Zr2Se [P63/mmc], (0001) surface
functional: r2SCAN+rVV10
work function: 4.91 eV

HfBe2 [P6/mmm], (11-22) surface
functional: r²SCAN
work function: 3.95 eV

antiperovskite Sc₃InN(110) surface [No. 221]
functional: r²SCAN
work function: 2.79 eV

HfFe₃Co₈Ga₄(112̄0) surface [No. 166]
functional: r²SCAN
work function: 4.56 eV

TmCu₂Ge₂(116) surface [No. 139]
functional: r²SCAN
work function: 4.15 eV

Ni6ZnGa8 [R-3], (11-23) surface, no spin
functional: r²SCAN
work function: 4.52 eV

ZrTi₂S(100) surface [No. 63]
functional: r²SCAN
work function: 3.18 eV

Hf₄Rh₅Ir(100) surface [No. 65]
functional: r²SCAN
work function: 4.26 eV

Ni₂Te(0001) surface [No. 164], nonmagnetic calculation
functional: r2SCAN+rVV10
work function: 4.24 eV

Y₄PtS₂(010) surface [No. 63]
functional: r²SCAN
work function: 3.07 eV

Th₅RuSb₃(0001) surface [No. 193]
functional: r2SCAN+rVV10
work function: 3.29 eV

LiTi₂Ir₃(101̄4) surface [No. 164]
functional: r²SCAN
work function: 3.91 eV

Ba₃Pt₄Sb₄(101) surface [No. 71]
functional: r2SCAN+rVV10
work function: 2.17 eV

GdHf₂N₃(101̄3) surface [No. 164]
functional: r²SCAN
work function: 2.65 eV

ZrNb₅C₅(010) surface [No. 12]
functional: PBEsol
work function: 3.70 eV

Pd5Se [C2/m], (21-1) surface
functional: r²SCAN
work function: 5.02 eV

Mg₅NbRh₆(100) surface [No. 65]
functional: r²SCAN
work function: 4.25 eV

Fe8Ga [I4/mmm], (001) surface
functional: r²SCAN
work function: 3.90 eV

Y₃Mg₂Pd₃(133) surface [No. 63]
functional: r²SCAN
work function: 3.52 eV

DyNiSi₂(100) surface [No. 63], nonmagnetic calculation
functional: r²SCAN
work function: 4.21 eV

Pd₆Ag₃Ge(101̄) surface [No. 11]
functional: r²SCAN
work function: 4.45 eV

MoCoP2 [P63/mmc], (10-14) surface, no spin
functional: PBEsol
work function: 5.02 eV

Sc₅CN₄(310) surface [No. 87]
functional: r2SCAN+rVV10
work function: 4.24 eV

TaRhGa(101̄0) surface [No. 194]
functional: r²SCAN
work function: 5.15 eV

ScRe₂O₆(001) surface [No. 14]
functional: r2SCAN+rVV10
work function: 4.37 eV

ZrTe2 [P-3m1], (0001) surface
functional: vdW-DF3-opt2
work function: 5.11 eV

Y₂CdGe₂(110) surface [No. 127]
functional: r²SCAN
work function: 3.71 eV

HfAu₃(021) surface [No. 59]
functional: r²SCAN
work function: 4.63 eV

Ba3Pd2Cu [Pnma], (001) surface
functional: r2SCAN+rVV10
work function: 2.50 eV

RhBiSb [P21/c], (001) surface
functional: RPBE
work function: 4.23 eV

TiIn [P4/mmm], (110) surface
functional: r²SCAN
work function: 4.15 eV

HoRh4Si2 [Pnma], (001) surface
functional: r²SCAN
work function: 4.06 eV